Computed values

formula, symmetry, case, method, remark, result
La2PdNiCu, P21/m, "(110) surface, 14.1 Å film", r2SCAN, -, surface energy 1.16 J/m²
In₅PAs₂Sb₂, "I4̄m2, #119", -, PET-OMat-S (machine-learned potential), without LO-TO splitting, highest zone-center phonon 269 cm⁻¹
HfMo₂CrN₄, "Pm, #6", "neutral hafnium vacancy defect (Vac_Hf) (site 2 of 2), 32-atom cell, from the pure elements", PBEsol, -, formation energy 2.52 eV
Rh₂NiGa₃, "P4/mmm, #123", -, r2SCAN, -, volume 13.0 Å³ per atom
In₃P₂As, "C2, #5", "(100) slab, 12.6 Å film", r2SCAN, -, ionization energy 5.28 eV
HfPdZn₄, "P4/mmm, #123", "(110) slab, 10.6 Å film", LDA, doubtful: it includes the strain energy of another functional's geometry, surface energy 1.93 J/m²
Li₄SrAs₂, "R3̄m, #166", "(112̄0) slab, 4.4 Å film", HSE06, -, calculated band gap 1.20 eV
RhAsS, "Pca2₁, #29", "(010) slab, 11.5 Å film", PBEsol, -, ionization energy 4.93 eV
Ti₃Te₅, "P1̄, #2", -, HSE06, -, density of states within about 0.4 eV of the Fermi level 0.453 states/eV per atom
MnSn₄Te₅, "I4, #79", -, MACE-MPA-0 (machine-learned potential), -, elastic constant C44 10.74 GPa; Poisson's ratio (Hill average) 0.273; longitudinal speed of sound in a polycrystal 3.085 km/s; transverse speed of sound in a polycrystal 1.725 km/s; elastic Debye temperature 181.7 K
In₃Se₂S, "P3m1, #156", "phosphorus-for-selenium substitution (P_Se) (site 1 of 4), 1 in 12", LDA, doubtful, net spin moment of the cell 0.281 μB; largest spin moment on one atom 0.087 μB
Hf₃PtS₈, "P2/m, #10", "nanosheet, 2 layers", rVV10, -, electron effective mass 0.59 electron masses
In2GaAlP4, Pm, "neutral In vacancy (site 2 of 4), 32-atom cell, from the pure elements", AM05, doubtful: it includes the strain energy of another functional's geometry, formation energy 4.03 eV
SnCd₂HgS₄, "I4̄, #82", -, PET-OMAD-S (machine-learned potential), -, volume 26.8 Å³ per atom
MgFe₆P₄, "P6̄m2, #187", -, SevenNet-0 (machine-learned potential), -, elastic constant C44 64.72 GPa; Poisson's ratio (Hill average) 0.389
Sc4SbTe3S, Cm, -, PET-OMat-S (machine-learned potential), -, formation energy -1.28 eV per atom
Lu₂S₂Te, "Immm, #71", -, r²SCAN+D3(BJ)-ATM+SOC, -, electron effective mass 0.35 electron masses
HfMo2O8, -, "neutral O vacancy (2-fold site) in a sheet, 33-atom cell, from the pure elements", SCAN, doubtful: it includes the strain energy of another functional's geometry, formation energy 5.49 eV
VCo₂Si₃, "R3m, #160", "(112̄0) slab, 3.7 Å film", PBEsol, -, work function 4.70 eV
Ag2CrGaF8, Cmmm, -, LDA, doubtful: it includes the strain energy of another functional's geometry, formation energy -2.11 eV per atom
Fr₂Te₃, "Cmc2₁, #36", "(110) slab, 20.8 Å film", r2SCAN, -, surface energy 0.14 J/m²
Zr₃Pt₂AuAl₃, "P31m, #157", -, optB88-vdW, -, density of states within about 0.4 eV of the Fermi level 0.548 states/eV per atom
Pb2Sn2MgCdSe6, C2, -, rev-vdW-DF2, doubtful: it includes the strain energy of another functional's geometry, energy of mixing from PbSnCdSe3 and PbSnMgSe3 in the Imm2 structure -0.610 meV/atom
ZrPtGe, Pnma, -, v2-sregTM, -, density of states within about 0.4 eV of the Fermi level 0.282 states/eV per atom
MgSn3Zn2O6, Cm, "neutral Cu interstitial, 24-atom cell, from the pure elements", HSE06+D3(BJ), doubtful: it includes the strain energy of another functional's geometry, formation energy 2.71 eV
Cd₂SnO₄, "C2/m, #12", "neutral cadmium on the tin site (Cd_Sn), 28-atom cell", BLYP, "doubtful: a missing or small moment may come from starting with too little spin, or none", net spin moment of the cell 0.000 μB; largest spin moment on one atom 0.000 μB
Zr2VCo3, R-3m, -, PET-OMat-S (machine-learned potential), -, bulk modulus 163 GPa
Al₃NP₂, "P3m1, #156", "neutral nitrogen vacancy defect (Vac_N) (4-fold site), 36-atom cell", LDA, doubtful, net spin moment of the cell 0.005 μB; largest spin moment on one atom 0.000 μB
BiInSb₂Te₆, -, nanosheet, PBEsol, doubtful, ionization energy 5.00 eV
SrLaAgSTe₂, "Cmcm, #63", -, PET-MAD-S 1.6+D3(BJ) (machine-learned potential), without LO-TO splitting, highest zone-center phonon 252 cm⁻¹
HfGe2, -, "(100) film, about 8 Å thick", optB88-vdW, -, work function 4.71 eV
Pt2Ga2Al, P-3m1, "Si substituting for Ga, 1 in 18", HSE06, -, substitution energy 0.50 eV